Computed values

formula  space group  system  measured  functional  remark  ionisation energy [eV]
Al1 As3 In2(100) surface  I-4m2  4.3 Å thick film  -  RPBE+D3  -  5.17
Ga1 N3 Sc2(001) surface  I4/mmm  6.6 Å thick film  -  DFT (PBE)  -  3.37
Ag1 Ga1 Se1 Te1(11-20) surface  P3m1  3.8 Å thick film  -  DFT (PBEsol)  -  5.72
Hf2Zr2Se5S3  -  sheet  -  TPSS  -  5.88
ordered Si0.75Ge0.25(010) surface  Cc  hydrogen-terminated film, 6.7 Å thick  -  revPBE  -  4.19
Mg3 S1 Se1 Te1(11-20) surface  P3m1  10.6 Å thick film  -  DFT (PBEsol)  -  5.58
C  R-3m  two-dimensional structure, number of layers: 2  C (graphene, P6/mmm): ionisation energy 4.6 eV (monolayer)  r2SCAN meta-GGA  -  4.33
wurtzite CuCl(11-20) surface  -  3.7 Å thick film  -  DFT (PBEsol)  -  4.88
As1 B4 N2 P1(11-20) surface  P3m1  5.9 Å thick film  -  DFT-LDA  doubtful: the cells may differ in a second way, such as a distortion that only some of them made, so their differences needn't come from the stated change  5.46
WMoO6  Pmn21  sheet, 1 layer  -  rev-vdW-DF2  doubtful  8.40
ordered W0.5Mo0.5Se2  -  two-dimensional structure  -  DFT (PBEsol)  -  5.25
As2 In3 P1(100) surface  C2  18.9 Å thick film  -  DFT (PBEsol)  -  4.92